Simulation summary

Within HSE06+D3(BJ), C3S8 [P-1] (at p = 2 GPa) is found to have a calculated smallest direct gap of 2.443 eV. CaC2 [I4/mmm] (at 8 GPa) was studied in HSE06, where its calculated smallest direct gap equals 3.315 eV. N6Sr [P21/m] (ε_[100] = +1.5%, uniaxial) was studied in PBEsol, where its calculated smallest direct gap equals 3.856 eV. Within sX-LDA, ordered Sn0.375Ge0.625Se [P1] is found to have a calculated smallest direct gap of 1.175 eV. CsInS2 [R-3m] was studied in HSE06, where its calculated smallest direct gap equals 3.005 eV and its hole mass (harmonic mean over directions) equals 0.700 m_e. C18H4I4N4S4 [P-1] (at 6 GPa) was studied in M06-HF, where its calculated smallest direct gap equals 6.662 eV. BeSTe3Zn3 [R3m] was studied in TPSS, where its calculated smallest direct gap equals 1.558 eV. B4CCl6O [R3m] ([11-20]–[0001] shear strain: +4.5%) was studied in HSE06+D3, where its calculated smallest direct gap equals 5.459 eV, its energy relative to the unstrained cell equals 0.346 meV/atom and its shear stress equals 0.106 GPa. O8Si2SnZr [I-4] (+3% (001) biaxial strain) was studied in mBJ, where its calculated smallest direct gap equals 3.938 eV. Within DD-PBE0, vacancy-ordered double perovskite cesium tellurium bromide is found to have a calculated smallest direct gap of 3.680 eV. Within HSE06, ordered AgIn0.5Al0.5S0.5Se1.5 [P1] is found to have a calculated smallest direct gap of 1.807 eV and a median energy of the optical transitions of 6.324 eV. Within RS-DDH, scheelite-type YVO4 [I41/a] (+2.4% biaxial strain in the (100) plane, other dimensions held) is found to have a calculated smallest direct gap of 4.825 eV. Measurements on unstrained YVO4 (I41/amd) find a band gap of 3.8 eV. Within HSE06, GaHSiSr [P3m1] (+2.4% (10-10) biaxial strain) is found to have a calculated smallest direct gap of 1.594 eV, an energy relative to the unstrained cell of 7.357 meV/atom and a mean in-plane stress, positive in tension of 2.556 GPa. Within r2SCAN, Mg2N3Ta [C2/c] is found to have a calculated smallest direct gap of 2.710 eV. C10H24Cu2N4O8 [P-1] (at 0.5 GPa) was studied in rVV10 (remark: not the ground state), where its calculated smallest direct gap equals 0.702 eV. Within PBEsol, Br2HIn [I4/mcm] is found to have a calculated smallest direct gap of 0.855 eV. Within r2SCAN, Cl8Hg2PdRb2 [C2/m] is found to have a calculated smallest direct gap of 2.017 eV. C10H6Te2 [P-1] (-3.6% biaxial strain in the (001) plane) was studied in M06-HF, where its calculated smallest direct gap equals 7.877 eV. KNaSrCaI6 [R3] was studied in TPSS, where its calculated smallest direct gap equals 4.351 eV. Within optB88-vdW, IrAsTe [Pca21] is found to have a calculated smallest direct gap of 1.423 eV. AgH3K [I4/mmm] was studied in evGW0@r2SCAN, where its calculated smallest direct gap equals 1.227 eV. 2H-tungsten diselenide [P63/mmc] was studied in TASK, where its calculated smallest direct gap equals 1.701 eV. Measurements on it find a smallest direct gap of 1.78 eV (2H, single crystal, 117 K, A exciton series limit, n = 2 to 5, thickness above 200 nm, exciton absorption series). Within HSE06, C4H7BrINSe2 [Cc] is found to have a calculated smallest direct gap of 3.400 eV. Within optB88-vdW, ordered Hf0.75Zr0.25O2 [Amm2] is found to have a calculated smallest direct gap of 4.533 eV.